| Crystal | Symmetry | Case | Method | Remark | Calculated lowest direct bandgap [eV] |
|---|---|---|---|---|---|
| TlHClBr | Cm | (010) face, 7.5 Å film | HISS | - | 4.551 |
| HgP2 | Pna21 | - | DFT-HSE06 | - | 2.068 |
| GaTeSiAs | P3m1 | ultrathin sheet, 4 layers | optB86b-vdW | doubtful | 0.313 |
| SnCdPbS₃ | P3m1 | (11-20) face, 8.1 Å film | sX-LDA | - | 2.011 |